Calculated properties

Compound & Symmetry & Functional & Result \\
\hline
C10H8Au2Br6N2 & C2/c & r²SCAN+rVV10 & NN H–C separation 1.08 Å; NN N–C separation 1.33 Å; NN N–Au separation 2.08 Å; NN Au–Br separation 2.41 Å \\
RbK2AmV2O8 & P-3m1 & r2SCAN meta-GGA & NN V–O separation 1.65 Å; NN Am–O separation 2.31 Å; NN K–O separation 2.58 Å; NN Rb–O separation 3.09 Å \\
Mg₂Zr₂Ti & I4/mmm, #139 & r2SCAN meta-GGA & NN Zr–Ti separation 3.01 Å; first-neighbor distance r(Mg–Mg) 3.05 Å \\
Sr4Au7Sn9 & P-4m2 & r2SCAN meta-GGA & NN Au–Sn separation 2.66 Å; first-neighbor distance r(Sn–Sn) 2.89 Å; NN Sr–Au separation 3.58 Å; NN Sr–Sn separation 3.58 Å \\
MgZrAgIn & Pmmm & r2SCAN meta-GGA & NN Mg–Ag separation 2.98 Å; NN Zr–In separation 2.98 Å \\
Ti₂V₄Au₃C₃ & C2/c, #15 & r2SCAN meta-GGA & NN V–C separation 2.00 Å; NN Ti–C separation 2.11 Å; NN Ti–Au separation 2.80 Å \\
Rb₂TlVCl₆ & P2₁/m, #11 & r²SCAN+U+rVV10 & NN V–Cl separation 2.38 Å; NN Tl–Cl separation 2.98 Å; NN Rb–Cl separation 3.27 Å \\
C₁₂H₁₉Cl₃N₂O & P1, #1 & r²SCAN+rVV10 & NN H–O separation 0.98 Å; NN H–N separation 1.01 Å; NN C–H separation 1.08 Å; NN C–N separation 1.37 Å; first-neighbor distance r(C–C) 1.38 Å; NN C–Cl separation 1.73 Å \\
Fe₁₁TiO₁₆ & Pnnm, #58 & r²SCAN+U & NN Fe–O separation 1.87 Å; NN Ti–O separation 1.97 Å \\
La₄GeAs₂Te & P2/m, #10 & r²SCAN+rVV10 & NN La–As separation 3.04 Å; NN La–Ge separation 3.12 Å; NN La–Te separation 3.21 Å \\
Rb4Np3HfS8 & R-3m & r²SCAN+rVV10 & NN Hf–S separation 2.62 Å; NN Np–S separation 2.80 Å; NN Rb–S separation 3.26 Å \\
Hf₅Sb₃ & Pnma, #62 & r2SCAN meta-GGA & NN Hf–Sb separation 2.81 Å \\
CuIr2O6 & P321 & r2SCAN meta-GGA & NN Cu–O separation 1.95 Å; NN Ir–O separation 1.95 Å \\
Hf₂Nb₂Rh & I4/mmm, #139 & r2SCAN meta-GGA & first-neighbor distance r(Nb–Nb) 2.78 Å; NN Hf–Rh separation 2.84 Å \\
Ag₂AuAlF₆ & C2/m, #12 & r2SCAN meta-GGA & NN Al–F separation 1.79 Å; NN Au–F separation 2.03 Å; NN Ag–F separation 2.31 Å \\
CsCuTe & C2/m, #12 & r²SCAN+rVV10 & first-neighbor distance r(Cu–Cu) 2.52 Å; NN Cu–Te separation 2.58 Å; NN Cs–Cu separation 3.39 Å \\
VRh₂Ir & Ama2, #40 & r2SCAN meta-GGA & NN V–Ir separation 2.65 Å; NN V–Rh separation 2.65 Å \\
CsCrP₂SeS₆ & C2, #5 & r²SCAN+rVV10 & NN P–S separation 2.02 Å; NN P–Se separation 2.29 Å; NN Cr–S separation 2.42 Å; NN Cs–S separation 3.57 Å \\
PrSbO₄ & P2₁/c, #14 & r2SCAN meta-GGA & NN Sb–O separation 1.92 Å; NN Pr–O separation 2.37 Å \\
TiWP2 & P-3m1 & r2SCAN meta-GGA & NN W–P separation 2.47 Å; NN Ti–P separation 2.48 Å \\
Ta₆WMo & I4/mmm, #139 & r2SCAN meta-GGA & NN Ta–Mo separation 2.79 Å; NN Ta–W separation 2.79 Å; first-neighbor distance r(Ta–Ta) 2.86 Å \\
Pt₅Sn & Cmmm, #65 & r2SCAN meta-GGA & first-neighbor distance r(Pt–Pt) 2.80 Å; NN Pt–Sn separation 2.81 Å \\
NaCa₂PuTe₄ & P2/m, #10 & r²SCAN+rVV10 & NN Pu–Te separation 3.12 Å; NN Ca–Te separation 3.15 Å; NN Na–Te separation 3.15 Å \\
BiTeCl & P3m1, #156 & r²SCAN+rVV10 & NN Bi–Cl separation 2.97 Å; NN Bi–Te separation 3.01 Å \\
NaFeBr₃ & Ama2, #40 & r²SCAN+U+rVV10 & NN Fe–Br separation 2.41 Å; NN Na–Br separation 2.87 Å \\
Tl₂YNpCl₈ & P2/m, #10 & r²SCAN+U & NN Y–Cl separation 2.58 Å; NN Np–Cl separation 2.71 Å; NN Tl–Cl separation 3.13 Å \\
La₂NiAl₁₀ & I4/mmm, #139 & r2SCAN meta-GGA & first-neighbor distance r(Al–Al) 2.52 Å; NN Ni–Al separation 2.52 Å; NN La–Al separation 3.26 Å \\
Mg₆Pd₁₀Cu & P3̄1m, #162 & r2SCAN meta-GGA & NN Mg–Pd separation 2.58 Å; NN Pd–Cu separation 2.63 Å; first-neighbor distance r(Pd–Pd) 2.69 Å \\
Yb₅Au₃ & I4/mcm, #140 & r2SCAN meta-GGA & first-neighbor distance r(Au–Au) 2.87 Å; NN Yb–Au separation 2.99 Å \\
Pd4CuAu & P4/mmm & r2SCAN meta-GGA & NN Pd–Cu separation 2.60 Å; first-neighbor distance r(Au–Au) 2.78 Å; first-neighbor distance r(Pd–Pd) 2.78 Å \\
Rb₂KNi₂F₇ & I4/mmm, #139 & r²SCAN+U & NN Ni–F separation 2.00 Å; NN K–F separation 2.83 Å; NN Rb–F separation 2.85 Å \\
C₅H₆MnN₈ & Fdd2, #43 & r²SCAN+rVV10 & NN C–H separation 1.08 Å; first-neighbor distance r(N–N) 1.15 Å; NN C–N separation 1.33 Å; NN Mn–N separation 2.14 Å \\